First-principles data

CaSnGeO$_{5}$ (space group C2/c, monoclinic); r²SCAN; total magnetic moment per atom 0.00 μB/atom
lanthanum bismuthide (space group Fm-3m, cubic); r²SCAN; total magnetic moment per atom 0.00 μB/atom